Calculated properties

At the PBEsol (partly with r²SCAN force constants) + T-matrix and Boltzmann transport level, Alᵢ in rutile GeO₂ (charge state +3, free-carrier scattering neglected, defect concentration 1 × 10²⁰ cm⁻³, directionally averaged) (remark: the same calculation in r2SCAN missed its lab check on dopants that give free carriers; the defect's scattering is probably a little low) shows a reduction in lattice thermal conductivity at room temperature of 39 % and a Δ(1/κ) at room temperature of 14 m K/kW. According to r²SCAN+rVV10, the band of the Si-O stretch of OH bonded to Si (mixed with the bend of OH bonded to Si; motion of the slab's own bonds; the higher in wavenumber of 2 such; one mode per cell) at the reacting site before the step O-H* + O-SiCl3* → (O)2SiCl2* + HCl (earlier: SiCl4 binds at O-H and loses Cl as HCl) on a-SiO₂ with 4.1 surface OH sites per nm² (cell area 1.5 nm²) (remark: one small patch, and a learned potential made the glass) has a mean bond length ⟨r⟩ of the stretching bonds of 1.597 Å, a Cartesian force constant of the bonded pair projected onto the bond axis of 31.9 eV/Å² and a relative contribution of the named vibration to the band of 40 %. According to RPBE//rev-vdW-DF2, SiH₃Cl on Mo₃Si(110) with Si termination and an Cl precoverage of 8.9 per nm² (surface cell area 1.35 nm²) (remark: the same calculation in rev-vdW-DF2 missed its lab check on clean surfaces; it binds differently on the clean surface) has a shift in adsorption energy vs. the clean surface (positive if weaker) of 0.97 eV. According to r2SCAN, C interstitial at the coincidence-site-lattice interface between RuAl(110) and O-terminated α-SiO₂(0001) (quartz) (most stable interstitial site that displaces no host atom, one solute atom per 1.26 nm², matched at 10:6 surface cells, rotated by 0°, SiO2 strained by 1.1% and -1%) (remark: not checked against measurements; an idealized interface, with no sites tried inside the SiO2; the partner has distorted; may not be fully relaxed; the host has moments that may be an artifact; the interface was relaxed in a higher electronic state) has a segregation energy relative to an interstitial site in bulk RuAl (negative = favourable) of -0.65 eV. At the RPBE//r²SCAN+rVV10 level, the reaction ZrBr* + 3 F* → Zr vacancy + ZrF3Br(g) at a top Zr atom (originally bonded to 6 F) on a-ZrF₄ (1.39 nm² surface cell) (remark: not checked against measurements; one site of one small amorphous model) shows an energy change on desorption of the etch product of 1.21 eV. At the HSE06 on r²SCAN geometries level, an O atom (bonded to 2 In and 1 Zn; 3.79 Å from the defect) at an O vacancy (charge +2; the missing O was bonded to 1 Ga and 2 Zn; nearest metals Zn at 2.1 Å, Ga at 2.1 Å, Zn at 2.9 Å, In at 2.9 Å and Ga at 3.1 Å) in melt-quenched amorphous InGaZnO₄ (quench rate 3 K/ps) (remark: such values missed their lab check; a learned potential made the glass; includes a lasting rearrangement of the glass) shows a ¹⁷O C_Q of 4.74 MHz. According to r²SCAN+rVV10//rev-vdW-DF2, I* on Al-terminated Al₃Ta(110) with C preadsorbed at a coverage of 8.6 nm⁻² (surface cell area 1.4 nm²) (remark: the same calculation in rev-vdW-DF2 missed its lab check on clean surfaces; the surface itself rearranges; the layer rearranges into a lower form than its reference; the layer has a lower arrangement that the search missed; may include a further rebuilding of the surface) has an energy of adsorption (negative = exothermic) of -4.07 eV. According to RPBE//r²SCAN+rVV10, the reaction Al(HCOO)* + F* + HCOOH(g) → Al(HCOO)2* + HF(g) at a top Al atom (originally bonded to 5 F) on α-AlF₃(112̄0) (1.39 nm² surface cell) (remark: not checked against measurements) has an energy change on ligand uptake of -0.39 eV. According to ωB97M-V with measured sublimation enthalpies and rev-vdW-DF2's formation energy of the solid, the net deposition reaction of MoSi₂(s) from Mo(N(CH₃)₂)4(g) and 2 SiH₃CH₃(g), releasing 4 CH₃NCH₂(g), 4 H₂(g) and 2 CH₄(g) (remark: this method missed its lab check) has a ΔH_298K for the reaction of -0.19 eV. At the r²SCAN ΔSCF on r²SCAN+rVV10 geometries level, a C atom (bonded to 3 H and N; one of 4 alike) of intact adsorbed SiMe2(NMe2)2 on monoclinic HfO₂(001) after fluorination, with 7.6 F atoms/nm² in bridge sites (θ = 0.95 nm⁻²) (remark: its lab check passed, but had no case like this; one of several forms of this termination; the surface is metastable, as it has a lower form) shows a C 1s core-level binding energy (CLBE, from the surface's pre-adsorption vacuum level, aligned to one measured peak) of 291.31 eV. At the r²SCAN+rVV10 on r²SCAN geometries level, iridium interstitial in amorphous Zr₂Al₂O₇ (total charge +2, E_F halfway between the band edges, sample mean over cells with the metal at each cell's lowest-energy site) (remark: not checked against measurements; a learned potential made the glass) shows a solution energy relative to bulk Ir of 3.47 eV and a solution energy relative to a free iridium atom of -4.11 eV. According to r²SCAN with semicore states, a Zn atom (bonded to 5 O at 1.94 to 2.43 Å) in non-crystalline Ga-Zn oxide of metal composition Ga:Zn = 5:1 (defect-free, melt-quenched sample 5) (remark: such values missed their lab check; a learned potential made the glass) has a ⁶⁷Zn quadrupolar coupling constant C_Q of 21.1 MHz. According to r2SCAN, an added chlorine atom in amorphous Mo₂C (in one cell, at the highest saddle of the easiest endless path, with nearby atoms Mo 2.34, Mo 2.39, Mo 2.39, Mo 2.53, C 2.64, Mo 2.87 Å away, without zero-point energy) (remark: not checked against measurements; the glass itself settled at a site, which makes this unsure; a site's energy may be too low, if the glass itself settled; a most stable site has a host atom moved to another place, and a lower one may have been missed; an unconverged hop may be higher; for H in metallic glasses such barriers are mostly above the measured ones; a learned potential made the glass) has an activation energy for diffusion Q_d of 3.22 eV. At the r2SCAN level, an O atom (bonded to 4 Zn; 2.87 Å from the defect) at interstitial H (charge -1; as H on metal; nearest metals Zn at 1.6 Å, Zn at 1.7 Å, Zn at 2.7 Å, Zn at 2.9 Å and Zn at 3.0 Å) in non-crystalline Ga-Zn oxide of metal composition Ga:Zn = 1:5 (remark: not checked against measurements; a learned potential made the glass; usually not the lowest form at this charge; includes a lasting rearrangement of the glass; without the cell's charged background, about 0.2 eV higher per unit of positive charge; with the core hole its sign may differ) shows a ΔE_B(O 1s, initial state) with respect to the pristine-film O average of -0.94 eV and an initial-state O 1s core-level shift (CLS) from the same atom's binding energy in the pristine structure of -0.52 eV. According to LC-ωPBE-D3(BJ)/SMD//B3LYP-D4, the aqueous cleavage of the Ti-O bond of Ti(OH)2F-OTi(OH)3 (a cluster model of TiO2) by HCl (3 further explicit waters, etchant at 1 mol/L, its parts already together, a path on which the metal first binds the new group) (remark: this method missed its lab check; a lower path may exist; the metal has fewer neighbors than in many solids, so may react far more easily than its film; the metal may hold too few waters; ωB97M-V's barriers on metals are below measured ones; forms with a further bridge, which can be much lower, were left out) has a ΔG‡ at 25 °C (maximum rise in G from the reactants or any prior minimum) of 47.2 kJ/mol and a log10 k (Eyring, per bond, k in s⁻¹, 25 °C, 1 M preassociated etchant) of 4.5. At the RPBE level, a C₃≡Si• defect near the nitrided SiO₂/4H-SiC interface on the (0001) and (000-1) faces (0.7 Å into the 4H-SiC from interface 1, the Si face, (0001), of 4H-SiC against nitrided SiO2, total charge 0, reaction: Si• + HCl → Si-Cl + H) (remark: one path at one site in one model; not checked against measurements) shows an E_a,fwd of 0.27 eV, a reverse energy barrier of 0.39 eV and a ΔE_rxn of -0.12 eV.